Task: estimate the r2SCAN+rVV10 result for a free-standing 12-cation-layer (112̄0) slab of hexagonal P-3m1 La₂O₃ (indices based on a 3.9 × 3.9 × 6.1 Å unit cell, bare surfaces) (remark: not checked against measurements).
Answer: surface stress along the 6.08 Å cell edge (tensile positive) -0.31 N/m, tension-positive surface stress at right angles to the cell's 6.08 Å side 1.47 N/m and absolute shear surface stress along the 6.08 Å lattice vector 1.05 N/m